We ran rev-vdW-DF2 on the cleavage of SiHCl$_{3}$* into SiCl$_{3}$* and H* on the (100) face of Co/Si-terminated CoSi predosed with 2.6 acac per square nanometre (1.56 nm² cell, acac: acetylacetonate) (remark: a lower path may have been missed; DFT didn't follow the whole path) and found that its Si-H distance in the transition state (breaking bond) is 1.57 Å, its magnitude of the transition state's imaginary frequency (rigid slab) is 101 cm-1, its net Bader charge on the adsorbate in the transition state is -0.15 e and its zero-point correction to the forward barrier is -0.07 eV.
We ran rev-vdW-DF2 on the reaction SiH3Cl* → SiH2Cl* + H* on Si-terminated TaSi2(10-12) precovered with 7.9 CH3O per nm² (1.53 nm² cell) (remark: the layer has a lower arrangement that the search missed; the saddle has no imaginary mode on a rigid slab; the surface itself rearranges; the search may have missed a lower arrangement of the layer; may include a further rebuilding of the surface; the saddle is mainly another motion than the bond's breaking) and found that its Si-H distance in the transition state (breaking bond) is 2.19 Å, its net Bader charge on the adsorbate in the transition state is -0.87 e and its zero-point correction to the forward barrier is -0.02 eV.